Simulation summary

compound  space group  system  method  calculated bandgap energy [eV]
Zr2PbSiO8  I-4  on the lattice of Zr2GeSiO8  DFT-PBE  2.67